DFT results

With r²SCAN molecular dynamics, we obtain for the recoil ejection of SiH from the surface of Si0.5Ge0.5 (100) (2×1) dimer-reconstructed surface, one H per dimer atom, with 0.8 extra O/nm² (kick along the outward normal to the group SiH as a whole, which has 1 Si-Si, 1 Si-Ge and 1 Si-O bonds to the surface and whose Si lies 1.38 Å below the highest atom, 1.22 nm² cell at 0 K, one trajectory after a recoil of 11.85 eV) a kinetic energy of the SiH along the normal (at 6.12 fs) of 10.48 eV, a kinetic energy of the SiH along the normal (at 12.2 fs) of 7.74 eV, a kinetic energy of the SiH along the normal (at 20.71 fs) of 4.84 eV, a kinetic energy of the SiH along the normal (at 29.8 fs) of 3.19 eV, a kinetic energy of the SiH along the normal (at 42.01 fs) of 2.04 eV and a kinetic energy of the SiH along the normal (at 57.04 fs) of 1.46 eV.